First-principles data

1. the gas-phase dissociative ionization e⁻ + Ni(O2CH) → Ni⁺ + O2CH + 2 e⁻: CCSD(T)//ωB97X-D3(BJ) (remark: not checked against measurements) thermochemical threshold Eth(0 K) 12.00 eV
2. the gas-phase dissociative electron attachment e⁻ + MoO(acac)2 → Mo(acac)2⁻ (rearranged) + O, acac: acetylacetonato: PBE0-D3(BJ)//ωB97X-D3(BJ) (remark: not checked against measurements; a ground state's spin is unsure) thermochemical threshold Eth(0 K) 5.13 eV
3. gas-phase ion-pair formation e⁻ + GeCl2(NHMe2) → GeCl2⁻ + HNMe2⁺ + e⁻: r2SCAN-D4//ωB97X-D3(BJ) (remark: not checked against measurements) thermochemical threshold Eth(0 K) 7.60 eV
4. gas-phase dissociative ionization e⁻ + SiMe3(OtBu) → SiMe3⁺ + OtBu + 2 e⁻: B2GP-PLYP-D3(BJ)//ωB97X-D3(BJ) (remark: not checked against measurements) thermochemical threshold Eth(0 K) 11.25 eV
5. gas-phase electron-impact dissociative ionization RuH2(PF3)2 + e⁻ → H⁺ + RuH(PF3)2 + 2e⁻: PBE0-D3(BJ)//ωB97X-D3(BJ) (remark: not checked against measurements) thermochemical threshold Eth(0 K) 16.49 eV
6. gas-phase electron-impact dissociative ionization ZrH2 + e⁻ → H⁺ + ZrH + 2e⁻: CCSD(T)//ωB97X-D3(BJ) (remark: not checked against measurements; a ground state's spin is unsure) thermochemical threshold Eth(0 K) 16.67 eV
7. gas-phase dissociative ionization e⁻ + SnMe3(GeH3) → SnMe2(GeH3)⁺ + CH3 + 2 e⁻: PBE0-D3(BJ)//ωB97X-D3(BJ) (remark: not checked against measurements) thermochemical threshold Eth(0 K) 9.23 eV
8. the gas-phase dissociative electron attachment e⁻ + AlCl2(dmae) → AlCl2⁻ + dmae, dmae: 2-dimethylaminoethoxo: r2SCAN-D4//ωB97X-D3(BJ) (remark: not checked against measurements) thermochemical threshold Eth(0 K) 3.57 eV
9. the gas-phase ion-pair formation e⁻ + Hf(NMe2)(OH)2 → Hf(NMe2)(OH)⁺ + OH⁻ + e⁻: ωB97M-V//ωB97X-D3(BJ) (remark: not checked against measurements) thermochemical threshold Eth(0 K) 9.87 eV
10. the gas-phase dissociative electron attachment e⁻ + MoSF3 → MoF3 + S⁻: r2SCAN-D4//ωB97X-D3(BJ) (remark: not checked against measurements) thermochemical threshold Eth(0 K) 2.08 eV
11. the gas-phase dissociative electron attachment e⁻ + AlH(OSiH3) → AlH + SiH3O⁻: ωB97M-V//ωB97X-D3(BJ) (remark: not checked against measurements) thermochemical threshold Eth(0 K) 0.96 eV
12. gas-phase ion-pair formation e⁻ + In(C5Me5)Me2 → InMe2⁺ + C5Me5⁻ + e⁻: ωB97M-V//ωB97X-D3(BJ) (remark: not checked against measurements) thermochemical threshold Eth(0 K) 6.85 eV